harmonic transition-state theory on rev-vdW-DF2 gives the reaction Mo(PhEt)2* → Mo(cyclo[C(CHCH3)CHCHCHCHCH])(PhEt)* + H* on Mo(110) precovered with 1.1 PhEt per nm² (1.75 nm² cell, PhEt: ethylbenzene) (remark: this method missed its lab check on clean surfaces' barriers; any barrier to entering the layer is left out; may be too fast, as any rise to the separated fragments isn't counted) a log10 of the reaction probability per collision from the gas (300 °C, if the layer doesn't block it) of 0.0.